Simulation summary

polar orthorhombic (Pca21) Hf0.5Zr0.5O2 with Fe on 12.5% of the cation sites and compensating vacancies on 3.12% of the O sites, stress-free, one quasi-random Hf14Zr14Fe4O62 cell, single domain, axis 1 the long one and 3 along the polarization as counted from fluorite by r2SCAN+rVV10 (remark: not checked against measurements) -> elastic constant C44 75 GPa, elastic constant C55 58 GPa, elastic constant C66 90 GPa
Al(111) with 3.6 F/nm² on the terrace, etch step *AlF + *F → AlF2(g) (the Al is an adatom, and takes F from the terrace), 1.10 nm² surface cell by r2SCAN+rVV10 (remark: not checked against measurements; a lower path may exist; the open-shell product is less sure; the saddle may be that of another motion) -> maximum energy climb along the path through desorption, from any state to a later one 2.26 eV
c-indium(III) oxide, In vacancy defect, charge-state-specific ground-state geometry by DD-r2SCAN (remark: the supercell may bias an open shell's anisotropy; not checked against measurements) -> lowest eigenvalue of the elastic dipole tensor in charge state 0 (positive for lattice expansion) -3.1 eV, second-largest principal component of the elastic dipole tensor for charge state 0 (positive if the defect expands the lattice) 4.8 eV, highest principal component of the elastic dipole tensor, P_max (charge state 0, positive for expansion of the host) 7.2 eV
amorphous 2:1:2 indium-gallium-zinc oxide, O atom (bonded to 1 Ga and 3 Zn; 3.45 Å from the defect) at interstitial H (charge -1; as a hydroxyl; nearest metals Ga at 2.4 Å, Zn at 2.4 Å, Zn at 2.6 Å, Zn at 2.7 Å and Zn at 2.9 Å) by r2SCAN meta-GGA (remark: such values missed their lab check; a learned potential made the glass; metals trap two of the electrons, and in HSE06 such forms are almost never as stable as charge +1; includes a lasting rearrangement of the glass) -> ¹⁷O C_Q -2.95 MHz, EFG asymmetry parameter η 0.23
a-InGaZnO₄, Ga atom (bonded to 5 O; 3.60 Å from the defect) at an O vacancy (charge 0; the missing O was bonded to 2 In, 1 Ga and 1 Zn; nearest metals In at 2.1 Å, Zn at 2.2 Å, In at 2.3 Å, Ga at 2.4 Å and Zn at 3.3 Å) by r2SCAN meta-GGA (remark: such values missed their lab check; a learned potential made the glass) -> nuclear quadrupole coupling constant C_Q of ⁷¹Ga -16.2 MHz, EFG asymmetry parameter η 0.50
H at an interstitial site in amorphous In-Ga-Zn oxide (In:Ga:Zn = 1:3:2 at. ratio) by DD-PBE0 (remark: a learned potential made the glass; not checked against measurements) -> standard deviation across defect sites of the +1/-1 thermodynamic transition level (non-hydride configurations excluded at charge -1) 0.12 eV
B20 ruthenium monosilicide, B interstitial, chemical potentials referenced to the elemental phases by r2SCAN with HSE06 band edges (remark: an unsure finite-size correction; a lower state may be missing; not checked against measurements) -> defect formation energy E^f for a mid-gap Fermi level 2.48 eV, energetically most favorable charge state, Fermi level halfway between VBM and CBM 3 e
CH₂CH(ads) → CH₂C(ads) + H(ads) on Al-terminated Al₃Ti(110) by RPBE//rev-vdW-DF2 (remark: not checked against measurements) -> reaction energy E_rxn, non-interacting separate adsorbates 0.11 eV
beta-silicon nitride, S on the N site, 1 × 10²⁰ cm⁻³ defects of charge +1 at the N(2c) site on the C_3 axis, excluding scattering by free carriers by r2SCAN + T-matrix and Boltzmann transport (remark: this method missed its lab check on dopants that give free carriers; this method makes the pure crystal's conductivity far too high) -> mean phonon-defect scattering rate at 2 THz (mass perturbation only) 0.055 ns⁻¹, mean phonon-defect scattering rate at 3 THz (mass perturbation only) 0.40 ns⁻¹, mean phonon-defect scattering rate at 4 THz (mass perturbation only) 0.91 ns⁻¹, mean phonon-defect scattering rate at 6 THz (mass perturbation only) 11 ns⁻¹, mean phonon-defect scattering rate at 8 THz (mass perturbation only) 44 ns⁻¹, mean phonon-defect scattering rate at 12 THz (mass perturbation only) 25 ns⁻¹
NiSi(111) slab with one Br atom substituted at the Ni site 4.0 Å below its Ni/Si-terminated surface, b < a < c setting by rev-vdW-DF2 (remark: metastable, as a structure with a displaced host atom lies over 1 eV lower) -> Br height above the topmost atoms of the clean surface -3.52 Å, Δr(Br) relative to the lattice site 0.72 Å, r(Br–nearest Ni) 2.29 Å, r(Br–nearest Si) 2.47 Å, q_Bader(Br) -0.59 e, largest atomic displacement in the host lattice 1.08 Å
NiPr₂ elimination from gaseous AlH(NiPr₂)⁺ yielding AlH⁺ by ωB97M-V//ωB97X-D3(BJ) (remark: not checked against measurements) -> ΔE of dissociation at 0 K 4.76 eV
ordered PbZr₀.₅Ti₀.₅O₃ in R3m, Hf on the Pb site, at the 3a Wyckoff position with 9 O nearest neighbours, average distance 2.77 Å by r2SCAN meta-GGA (remark: a lower state may be missing; the spin is unsure) -> N_unpaired (q = +2) 0.0, N_unpaired (q = +1) 1